First-principles data

We ran r2SCAN meta-GGA on orthorhombic Ni2SiAs [#61] and found that its magnetization M is 0.00 Bohr magnetons per atom.
When hexagonal Cu2HfIn [#194] is calculated with r2SCAN meta-GGA, the average vacancy-set energy is 1.47 eV.
When Sc4SeS4 [Cm] is calculated with r2SCAN+rVV10, the weighted surface energy of the Wulff shape is 0.72 J m⁻², the area fraction of the dominant facet family in the Wulff shape is 58 %, the equilibrium morphology flatness is 1.147, the elongation of the equilibrium crystal habit is 1.04, the ECS sphericity is 0.84 and the formation energy of a 5 nm nanoparticle is -2.044 eV/atom.
We ran the study of a defect (r2SCAN, against HSE06's band edges, with one trapped carrier's self-interaction removed) on Na in an interstitial position in orthorhombic Bi2MoO6 [#41] and found that its defect formation enthalpy at mid-gap E_F under the growth conditions most favourable to the defect is 0.99 eV and its interstitial formation energy at mid-gap (elemental reference) is -1.18 eV.
We ran HSE06+D3 on chalcopyrite BeSnP2 and found that its average volume per atom is 18.9 Å³/atom.
We ran r2SCAN meta-GGA on the (111) surface plane of orthorhombic LiNdTi2O6 [#26] and found that its surface energy per unit area is 1.22 J m⁻².
We ran r2SCAN+rVV10 on monoclinic In15AlSb16 [#8] and found that its formation energy from the elements is -0.19 eV/atom.
We ran RPBE on hexagonal Y2Pt7Al12 [#174] and found that its RPBE adsorption energy of CH3 is 0.21 eV.